Computed values

## interfacial Ni in the Ru(0001)/β-Si3N4(0001) coincidence-lattice supercell, lowest-energy site, one solute atom per 1.58 nm², 25:3 surface unit cell match, twist angle 30°, Si3N4 strain 2.6% and 2.6%
r2SCAN meta-GGA results
remark: an idealized interface, with no sites tried inside the Si3N4
shortest Ni-Si distance from the solute: 2.18 angstrom
shortest Ni-Ru distance from the solute: 2.51 angstrom
shortest Ni-N distance from the solute: 3.01 angstrom
Q_Bader(Ni solute): -0.36 e
Hirshfeld magnetic moment on the Ni solute atom: 0.00 μ_B
site volume of the Ni solute from Voronoi tessellation: 12.9 Å^3